Calculated properties

## amorphous In-Ga-Zn oxide (In:Ga:Zn = 1:1:2), H atom (neighbours In at 1.80 Å (which has 5 O); nearest O at 2.41 and 2.67 Å) at an O vacancy with one H 4.0 Å away (charge 0; as H on metal; the missing O was bonded to 2 In and 2 Zn; the metals nearest to the vacant site are Ga at 1.8 Å, In at 2.0 Å, Zn at 2.1 Å, Zn at 2.8 Å and Zn at 3.3 Å)
r²SCAN results
remark: not checked against measurements; a learned potential made the glass; this form is never the stable one in HSE06
isotropic hyperfine coupling a_iso(¹H): 15.9 MHz
smallest-magnitude principal value of the ¹H hyperfine tensor: 14.6 MHz
intermediate-magnitude principal value of the ¹H hyperfine tensor: 15.4 MHz
¹H hyperfine coupling tensor principal component (largest in magnitude): 17.6 MHz

## amorphous indium gallium oxide with an atomic In:Ga ratio of 1:5, H atom (neighbours In at 1.80 Å (which has 4 O), In at 2.33 Å (5 O); nearest O at 2.49 and 2.53 Å) at an O vacancy holding one H (charge 0; as H on metal; the missing O was bonded to 1 In and 2 Ga; nearest metals Ga at 1.7 Å, In at 1.9 Å, Ga at 2.3 Å, Ga at 3.3 Å and In at 3.4 Å)
LAK on r²SCAN geometries results
remark: not checked against measurements; a learned potential made the glass; this form is never the stable one in HSE06
isotropic hyperfine coupling a_iso(¹H): 264 MHz
smallest-magnitude principal value of the ¹H hyperfine tensor: 261 MHz
intermediate-magnitude principal value of the ¹H hyperfine tensor: 262 MHz
¹H hyperfine coupling tensor principal component (largest in magnitude): 268 MHz

## amorphous In-Ga oxide (In:Ga = 1:2), H that isn't a hydroxyl's at an O vacancy holding one H (charge 0; with one electron trapped on metals)
r²SCAN results
remark: not checked against measurements; a learned potential made the glass; such forms are almost never the stable ones; some sites may ionize in a larger cell; some sites have a separate and much higher structure than the next lower charge's
average isotropic ¹H hyperfine coupling constant over 22 sites: 52 MHz
minimum isotropic ¹H HFCC across 22 sites: 4.0 MHz
A_iso(¹H) (maximum of 22 sites): 176 MHz
variability (1 SD) of the Fermi contact term of the ¹H hyperfine interaction across 22 sites: 54 MHz
⟨A_iso⟩ for ¹H over the 7 sites bonded to 2 Ga: 19 MHz
⟨A_iso⟩ for ¹H over the 3 sites bonded to 2 In: 85 MHz

## amorphous multicomponent oxide with In, Ga and Zn cations in a mole ratio of 1:4:1, H atom (neighbours Ga at 1.54 Å (which has 3 O); nearest O at 2.52 and 2.63 Å) at an O vacancy with one H 4.3 Å away (charge 0; as H on metal; the missing O was bonded to 3 Ga; the metals nearest to the vacant site are Ga at 1.7 Å, Zn at 2.0 Å, In at 2.1 Å, Ga at 3.1 Å and Zn at 3.4 Å)
r²SCAN results
remark: not checked against measurements; a learned potential made the glass; this form is never the stable one in HSE06
isotropic hyperfine coupling a_iso(¹H): 3.0 MHz
smallest-magnitude principal value of the ¹H hyperfine tensor: 2.3 MHz
intermediate-magnitude principal value of the ¹H hyperfine tensor: 2.3 MHz
¹H hyperfine coupling tensor principal component (largest in magnitude): 4.4 MHz

## amorphous multicomponent oxide with In, Ga and Zn cations in a mole ratio of 5:1:6, H atom (neighbours Zn at 1.62 Å (which has 3 O), Zn at 1.81 Å (4 O), Zn at 1.90 Å (4 O); nearest O at 2.30 and 2.56 Å) at an O vacancy with one H 4.0 Å away (charge 0; as H on metal; the missing O was bonded to 4 Zn; the metals nearest to the vacant site are Zn at 1.7 Å, Zn at 1.9 Å, Zn at 2.0 Å, In at 2.5 Å and Zn at 3.2 Å)
r²SCAN results
remark: not checked against measurements; a learned potential made the glass; it may ionize in a larger cell; this form is never the stable one in HSE06
isotropic hyperfine coupling a_iso(¹H): 28.3 MHz
smallest-magnitude principal value of the ¹H hyperfine tensor: 27.3 MHz
intermediate-magnitude principal value of the ¹H hyperfine tensor: 28.1 MHz
¹H hyperfine coupling tensor principal component (largest in magnitude): 29.7 MHz

## amorphous In-Ga-Zn oxide (In:Ga:Zn = 1:2:1), H that isn't a hydroxyl's at an O vacancy holding one H (charge 0; with one electron trapped on metals)
HSE06 on r²SCAN geometries results
remark: not checked against measurements; a learned potential made the glass; such forms are almost never the stable ones; some sites may ionize in a larger cell; some sites have a separate and much higher structure than the next lower charge's
⟨A_iso⟩ for ¹H over the 3 sites bonded to 1 In plus 1 Zn: 40 MHz

## amorphous gallium zinc oxide with an atomic Ga:Zn ratio of 5:1, H atom (neighbours Ga at 1.57 Å (which has 3 O); nearest O at 2.26 and 2.42 Å) at an O vacancy with one H 2.5 Å away (charge 0; as H on metal; the missing O was bonded to 2 Ga and 1 Zn; the metals nearest to the vacant site are Ga at 1.7 Å, Ga at 1.8 Å, Zn at 2.4 Å, Ga at 2.9 Å and Ga at 3.1 Å)
LAK on r²SCAN geometries results
remark: not checked against measurements; a learned potential made the glass; this form is never the stable one in HSE06
isotropic hyperfine coupling a_iso(¹H): 3.1 MHz
smallest-magnitude principal value of the ¹H hyperfine tensor: 1.2 MHz
intermediate-magnitude principal value of the ¹H hyperfine tensor: 1.7 MHz
¹H hyperfine coupling tensor principal component (largest in magnitude): 6.4 MHz

## amorphous InGaZnO4 of low density (5.24 g/cm³), H atom (neighbours Zn at 1.71 Å (which has 3 O), Zn at 1.73 Å (4 O); nearest O at 2.89 and 2.97 Å) at an O vacancy holding one H (charge 0; as H on metal; the missing O was bonded to 2 In and 2 Zn; nearest metals Zn at 1.8 Å, Zn at 2.0 Å, Ga at 3.3 Å, In at 3.3 Å and In at 3.4 Å)
LAK on r²SCAN geometries results
remark: not checked against measurements; a learned potential made the glass; it may ionize in a larger cell; this form is never the stable one in HSE06
isotropic hyperfine coupling a_iso(¹H): 14.1 MHz
smallest-magnitude principal value of the ¹H hyperfine tensor: 12.8 MHz
intermediate-magnitude principal value of the ¹H hyperfine tensor: 13.4 MHz
¹H hyperfine coupling tensor principal component (largest in magnitude): 16.2 MHz

## amorphous multicomponent oxide with In, Ga and Zn cations in a mole ratio of 1:1:4, H that isn't a hydroxyl's at an O vacancy holding one H (charge 0; with one electron trapped on metals)
HSE06 on r²SCAN geometries results
remark: not checked against measurements; a learned potential made the glass; such forms are almost never the stable ones; most sites may ionize in a larger cell; some sites have a separate and much higher structure than the next lower charge's
average isotropic ¹H hyperfine coupling constant over 11 sites: 69 MHz
minimum isotropic ¹H HFCC across 11 sites: 5.0 MHz
A_iso(¹H) (maximum of 11 sites): 136 MHz
variability (1 SD) of the Fermi contact term of the ¹H hyperfine interaction across 11 sites: 50 MHz
⟨A_iso⟩ for ¹H over the 3 sites bonded to 1 In plus 1 Zn: 81 MHz
⟨A_iso⟩ for ¹H over the 3 sites bonded to 2 Zn: 75 MHz

## amorphous Ga-Zn oxide (Ga:Zn = 1:1), H atom (neighbours Ga at 1.60 Å (which has 3 O), Ga at 2.02 Å (3 O); nearest O at 2.60 and 2.70 Å) at an O vacancy holding one H (charge 0; as H on metal; the missing O was bonded to 2 Ga and 2 Zn; nearest metals Ga at 1.7 Å, Ga at 1.9 Å, Zn at 2.2 Å, Zn at 2.4 Å and Zn at 3.5 Å)
r²SCAN results
remark: not checked against measurements; a learned potential made the glass; this form is never the stable one in HSE06
isotropic hyperfine coupling a_iso(¹H): 74.8 MHz
smallest-magnitude principal value of the ¹H hyperfine tensor: 68.2 MHz
intermediate-magnitude principal value of the ¹H hyperfine tensor: 70.0 MHz
¹H hyperfine coupling tensor principal component (largest in magnitude): 86.1 MHz

## amorphous indium zinc oxide with an atomic In:Zn ratio of 1:1, H that isn't a hydroxyl's at an O vacancy holding one H (charge 0; with one electron trapped on metals)
LAK on r²SCAN geometries results
remark: not checked against measurements; a learned potential made the glass; such forms are almost never the stable ones; some sites may ionize in a larger cell; some sites have a separate and much higher structure than the next lower charge's
average isotropic ¹H hyperfine coupling constant over 6 sites: 67 MHz
minimum isotropic ¹H HFCC across 6 sites: 18 MHz
A_iso(¹H) (maximum of 6 sites): 226 MHz
variability (1 SD) of the Fermi contact term of the ¹H hyperfine interaction across 6 sites: 79 MHz

## amorphous multicomponent oxide with In, Ga and Zn cations in a mole ratio of 5:1:3, H atom (neighbours Zn at 1.62 Å (which has 3 O), Zn at 1.68 Å (3 O); nearest O at 2.51 and 2.55 Å) at an O vacancy holding one H (charge 0; as H on metal; the missing O was bonded to 1 Ga and 2 Zn; nearest metals Zn at 1.6 Å, Zn at 2.0 Å, Ga at 2.3 Å, In at 3.1 Å and Ga at 3.4 Å)
HSE06 on r²SCAN geometries results
remark: not checked against measurements; a learned potential made the glass; it may ionize in a larger cell; this form is never the stable one in HSE06
isotropic hyperfine coupling a_iso(¹H): 9.9 MHz
smallest-magnitude principal value of the ¹H hyperfine tensor: 9.0 MHz
intermediate-magnitude principal value of the ¹H hyperfine tensor: 9.1 MHz
¹H hyperfine coupling tensor principal component (largest in magnitude): 11.5 MHz

## amorphous Ga2O3, H atom (neighbours Ga at 1.56 Å (which has 3 O); nearest O at 2.51 and 2.71 Å) at an O vacancy holding one H (charge 0; as H on metal; the missing O was bonded to 3 Ga; nearest metals Ga at 1.7 Å, Ga at 2.5 Å, Ga at 2.7 Å, Ga at 3.2 Å and Ga at 3.7 Å)
LAK on r²SCAN geometries results
remark: not checked against measurements; a learned potential made the glass; this form is never the stable one in HSE06
isotropic hyperfine coupling a_iso(¹H): 23.5 MHz
smallest-magnitude principal value of the ¹H hyperfine tensor: 21.1 MHz
intermediate-magnitude principal value of the ¹H hyperfine tensor: 21.5 MHz
¹H hyperfine coupling tensor principal component (largest in magnitude): 27.9 MHz

## amorphous Ga-Zn oxide (Ga:Zn = 1:5), H atom (neighbours Zn at 1.67 Å (which has 3 O), Zn at 1.69 Å (3 O); nearest O at 2.79 and 2.87 Å) at an O vacancy holding one H (charge 0; as H on metal; the missing O was bonded to 1 Ga and 2 Zn; nearest metals Ga at 1.8 Å, Zn at 1.9 Å, Zn at 1.9 Å, Zn at 3.2 Å and Zn at 3.3 Å)
r²SCAN results
remark: not checked against measurements; a learned potential made the glass; it may ionize in a larger cell; this form is never the stable one in HSE06
isotropic hyperfine coupling a_iso(¹H): 138 MHz
smallest-magnitude principal value of the ¹H hyperfine tensor: 135 MHz
intermediate-magnitude principal value of the ¹H hyperfine tensor: 136 MHz
¹H hyperfine coupling tensor principal component (largest in magnitude): 145 MHz